Computed values

DD-r²SCAN run on monoclinic hafnium oxide in No. 14, F replacing O complexed with the O vacancy, on the O site with 4 Hf neighbours at a mean 2.20 Å and the O site with 3 Hf neighbours at a mean 2.08 Å, net spin 0 μB at charge -1 and 1 μB at charge -2 (remark: a lower electronic state was found; from an extrapolated curve; such barriers missed their lab check, and real ones can be far lower) finished: classical barrier to electron trapping by the defect in charge state -1, from configuration-coordinate curves = 0.03 eV, Marcus barrier height for electron trapping at the defect with charge -1 = 0.03 eV